SrAl4 (I4/mmm), neutral aluminum monovacancy (VAl) (5-fold site), 45-atom supercell
functional: GGA-PBEsol
electronic density of states near the Fermi level (within about 0.4 eV): 0.322 states/eV per atom

Cu7Au2Zn3 (P321)
functional: GGA-PBE
electronic density of states near the Fermi level (within about 0.4 eV): 0.293 states/eV per atom
alloy formation enthalpy from the P-6m2 parent compounds Cu3Zn and Au3Zn: -14.17 meV atom⁻¹

Ti2CN (I41/amd)
functional: r²SCAN
electronic density of states near the Fermi level (within about 0.4 eV): 0.287 states/eV per atom

Si7C (P-43m), boron at the carbon position (BC), 1 out of 4
functional: r²SCAN
remark: doubtful
electronic density of states near the Fermi level (within about 0.4 eV): 0.132 states/eV per atom

TiReGe (P31m), neutral germanium antisite on the titanium site (GeTi), 27-atom supercell
functional: GGA-PBEsol
electronic density of states near the Fermi level (within about 0.4 eV): 0.371 states/eV per atom

Co2Ni3Si10 (C2/m), neutral silicon interstitial (Si_i), 45-atom supercell
functional: r²SCAN
electronic density of states near the Fermi level (within about 0.4 eV): 0.198 states/eV per atom

Au2CuSn3 (P63/mmc), gallium at the gold position (GaAu), with 8.33% gallium
functional: GGA-PBEsol
electronic density of states near the Fermi level (within about 0.4 eV): 0.348 states/eV per atom

Ta3NiSi4 (Pm)
functional: GGA-PBEsol
electronic density of states near the Fermi level (within about 0.4 eV): 0.434 states/eV per atom

Ti2Al5 (R-3m), silicon at the aluminum position (SiAl) (site 1 of 3), with 20% silicon
functional: GGA-PBE
electronic density of states near the Fermi level (within about 0.4 eV): 0.686 states/eV per atom

AlCu (R-3m), neutral aluminum antisite on the copper site (AlCu), 32-atom supercell
functional: GGA-PBEsol
electronic density of states near the Fermi level (within about 0.4 eV): 0.316 states/eV per atom

SrAl2Si2 (P-3m1), neutral Al vacancy, 30-atom cell
functional: PBE+D3(BJ)
electronic density of states near the Fermi level (within about 0.4 eV): 0.285 states/eV per atom

SnPbSi4C5Ge (Cm)
functional: PBE+D3(BJ)
electronic density of states near the Fermi level (within about 0.4 eV): 0.061 states/eV per atom

Sn2PbCdSeTe3 (Pmmm)
functional: GGA-PBEsol
electronic density of states near the Fermi level (within about 0.4 eV): 0.150 states/eV per atom
alloy formation enthalpy from the Pmmm parent compounds Pb3CdSeTe3 and Sn3CdSeTe3: -3.309 meV atom⁻¹

Sn2CGe (P3m1), Bi substituting for Ge, 1 in 9
functional: GGA-PBEsol
electronic density of states near the Fermi level (within about 0.4 eV): 0.266 states/eV per atom

anti-ThCr2Si2-type La2BiO2, lutetium at the lanthanum position (LuLa), with 25% lutetium
functional: r²SCAN
electronic density of states near the Fermi level (within about 0.4 eV): 0.146 states/eV per atom

CdSn5O6 (Pmm2)
functional: r2SCAN+D3(BJ)
electronic density of states near the Fermi level (within about 0.4 eV): 0.111 states/eV per atom

rock-salt AlAs (Fm-3m), Cd substituting for Al, 1 in 16
functional: r2SCAN+SOC
electronic density of states near the Fermi level (within about 0.4 eV): 0.347 states/eV per atom

Ti5CP4 (C2/m), neutral titanium monovacancy (VTi) (site 3 of 3), 30-atom supercell
functional: GGA-PBE
electronic density of states near the Fermi level (within about 0.4 eV): 0.457 states/eV per atom

Ba2CuHgS4 (P4/mmm), selenium at the sulfur position (SeS) (5-fold site), 1 out of 16
functional: GGA-PBEsol
remark: doubtful
electronic density of states near the Fermi level (within about 0.4 eV): 0.118 states/eV per atom

Pt5AgCu3Al3 (P2/m), gold at the platinum position (AuPt) (next to 2 Ag, 4 Al, 4 Cu and 2 Pt), with 20% gold
functional: GGA-PBEsol
electronic density of states near the Fermi level (within about 0.4 eV): 0.281 states/eV per atom

orthorhombic TiNiSi (Pnma), gallium at the silicon position (GaSi), with 25% gallium
functional: r²SCAN
electronic density of states near the Fermi level (within about 0.4 eV): 0.588 states/eV per atom

Si2CGe (P3m1), Bi substituting for Ge, 1 in 9
functional: LDA
electronic density of states near the Fermi level (within about 0.4 eV): 0.268 states/eV per atom

hexagonal FeSe, (11-20) facet, t_film = 3.8 Å
functional: GGA-PBE
electronic density of states near the Fermi level (within about 0.4 eV): 1.337 states/eV per atom
spin polarization P close to the Fermi level: -32.13 %
largest local spin magnetic moment μ_spin: 3.125 Bohr magnetons

pyrite-type PdSb2, germanium at the antimony position (GeSb), with 6.25% germanium
functional: GGA-PBEsol
electronic density of states near the Fermi level (within about 0.4 eV): 0.353 states/eV per atom

CoWP (Pnma), Zn substituting for Co, 1 in 8
functional: GGA-PBE
electronic density of states near the Fermi level (within about 0.4 eV): 0.676 states/eV per atom

RuSi (R-3m)
functional: LDA
electronic density of states near the Fermi level (within about 0.4 eV): 0.156 states/eV per atom

TaV4Cr (F-43m), zirconium at the tantalum position (Zr_Ta), 1 out of 4
functional: r²SCAN
electronic density of states near the Fermi level (within about 0.4 eV): 0.706 states/eV per atom

MnV (Pm-3m)
functional: GGA-PBE
electronic density of states near the Fermi level (within about 0.4 eV): 0.501 states/eV per atom

Zr3NbN4 (I4/mmm), oxygen at the nitrogen position (ON) (site 3 of 4), with 12.5% oxygen
functional: GGA-PBE
electronic density of states near the Fermi level (within about 0.4 eV): 0.405 states/eV per atom

TaNbO4 (Pmmm)
functional: rSCAN
electronic density of states near the Fermi level (within about 0.4 eV): 0.378 states/eV per atom

MgCu2 (I41/amd)
functional: r2SCAN+D3(BJ)
electronic density of states near the Fermi level (within about 0.4 eV): 0.379 states/eV per atom

WSiC2 (R3m)
functional: revPBE
electronic density of states near the Fermi level (within about 0.4 eV): 0.401 states/eV per atom